First-principles data

monoclinic ZrO2 (P21/c), vacancy–Cl defect pair (V_O–Cl_O), charge +2, spin 1/2, on the O site with 3 Zr at a mean 2.09 Å and the O site with 3 Zr at a mean 2.09 Å, about C1 symmetry, nucleus: Cl with 4 Zr at 2.43 to 3.01 Å and 4 O at 2.70 to 2.77 Å, part of the defect, 3.88 Å from the atom with the most spin by r2SCAN on HSE06 geometries → ³⁵Cl nuclear quadrupole coupling constant e²qQ/h 13.4 MHz, N↑ − N↓ in the atom's Voronoi cell 0.074 electrons
alpha-Al2O3, Cl–C defect pair (Cl_O–C_O), charge 0, spin 1/2, about C1 symmetry, nucleus: Cl with 4 Al at 2.15 to 2.28 Å, part of the defect, 2.62 Å from the atom with the most spin by r2SCAN on HSE06 geometries → ³⁵Cl nuclear quadrupole coupling constant e²qQ/h 12.9 MHz, N↑ − N↓ in the atom's Voronoi cell 0.059 electrons
4H-SiC, substitutional vanadium impurity at the Si site complexed with a substitutional Cl impurity at the C site, 4H polytype, charge +1, spin 3/2, on the quasi-cubic site of C and the quasi-cubic site of Si, about Cs symmetry, nucleus: Cl with 3 Si at 2.24 to 2.55 Å and 1 V at 2.35 Å, part of the defect, 2.35 Å from the atom with the most spin by DD-PBE0 on HSE06 geometries → ³⁵Cl nuclear quadrupole coupling constant e²qQ/h 15.3 MHz, N↑ − N↓ in the atom's Voronoi cell 0.062 electrons